Crystal	Case	Method	Remark	⟨ECoN⟩ of Sr	avg. bond length (Sr) [Å]	Average Bader charge of Sr [e]	min. V_O–Sr spacing [Å]	Average change in host bond vectors far from the dopant sites [Å]
substrate-free Hf0.5Zr0.5O2 film 6 cation layers thick, cut parallel to the (101) plane of the tetragonal P42/nmc crystal	indexed on a 3.6 × 3.6 × 5.2 Å cell, Hf and Zr in alternate planes, bare, doped with 1 Sr for Hf and 1 O vacancy per 45 Å² cell, dopants in the middle layers	r2SCAN+rVV10	not checked against measurements; the doped film is only metastable	6.9	2.390	1.58	2.36	0.16